Computed values

Task: estimate the PBEsol on HSE06 geometries result for a substitutional Zr impurity at the Hf site paired with a substitutional La impurity at the Hf site in monoclinic HfO2 (charge +2, spin 3/2, about C1 symmetry, nucleus: O with 1 Zr at 2.10 Å, 2 Hf at 2.10 to 2.24 Å and 1 O at 2.31 Å, 8.02 Å from the atom with the most spin).
Answer: isotropic hyperfine parameter a for ¹⁷O -9.81 MHz, anisotropic part b of the ¹⁷O hyperfine interaction (A∥ = a_iso + 2b) -18.4 MHz, ¹⁷O C_Q -5.47 MHz and atomic spin population (Voronoi partitioning) 0.366 electrons

Task: estimate the hybrid DFT (HSE06) result for a H interstitial defect paired with a substitutional F impurity at the O site in theta-Al2O3 (C2/m) (charge +1, spin 1/2, on the O site with 3 Al at a mean 1.83 Å, about C1 symmetry, nucleus: O with 1 H at 1.44 Å and 3 Al at 1.79 to 1.94 Å, 1.44 Å from the atom with the most spin) (remark: this charge is never the stable one).
Answer: isotropic hyperfine parameter a for ¹⁷O -163 MHz, anisotropic part b of the ¹⁷O hyperfine interaction (A∥ = a_iso + 2b) -36.5 MHz, ¹⁷O C_Q 1.07 MHz, η_EFG 0.80, atomic spin population (Voronoi partitioning) 0.222 electrons and site-projected net spin of s character (PAW sphere) 0.019 electrons